monoclinic ZrO2 in P21/c, Ge on Zr's site next to a vacancy of O, charge -1, spin 1/2, on the O site with 3 Zr at a mean 2.09 Å, about C1 symmetry, nucleus: O with 1 Ge at 1.88 Å and 2 Zr at 2.05 to 2.16 Å, 1.88 Å from the atom with the most spin by PBEsol on HSE06 geometries => ¹⁷O Fermi contact term -15.5 MHz, anisotropic ¹⁷O hyperfine coupling constant b (A∥ = a + 2b) -5.17 MHz, ¹⁷O quadrupolar coupling constant CQ -3.17 MHz, N↑ − N↓ in the atom's Voronoi cell 0.036 electrons